Computed values

We ran a learned potential, on slabs that it relaxed and DFT didn't on Mg3In [I4/mmm] and found that its mean surface energy γ of the equilibrium morphology (slabs relaxed by ML force field, not by DFT) is 0.67 J/m^2, its area fraction of the dominant facet family in the Wulff shape (MLIP-relaxed slabs, no DFT relaxation) is 83 %, its Wulff shape flatness (MLIP-relaxed slabs, no DFT relaxation) is 1.03, its elongation of the Wulff polyhedron based on surface slabs relaxed by a machine-learned force field instead of DFT is 1 and its equilibrium morphology sphericity (slabs optimised by ML potential, not by DFT) is 0.90. When tsumoite (bismuth monotelluride) is calculated with a learned potential, on slabs that it relaxed and DFT didn't, the mean surface energy γ of the equilibrium morphology (slabs relaxed by ML force field, not by DFT) is 0.34 J/m^2, the area fraction of the dominant facet family in the Wulff shape (MLIP-relaxed slabs, no DFT relaxation) is 46 %, the Wulff shape flatness (MLIP-relaxed slabs, no DFT relaxation) is 1.99, the elongation of the Wulff polyhedron based on surface slabs relaxed by a machine-learned force field instead of DFT is 1 and the equilibrium morphology sphericity (slabs optimised by ML potential, not by DFT) is 0.83.